Calculated properties

Crystal  Space group  System  Theory  Result
Pd2CoFeP2  P-4m2  Cl replacing P, 1 out of 8  HSE  electronic density of states near the Fermi level (within about 0.4 eV) 0.271 states/eV per atom
Fe8Ta3Mg  P3m1  neutral Ta vacancy (next to 12 Fe, 3 Mg and 1 Ta), simulation box of 36 atoms  PBEsol+DMFT  maximum dynamically screened moment of a d shell in the paramagnetic state 1.054 μ_B; maximum instantaneous local moment of a d shell 2.072 μ_B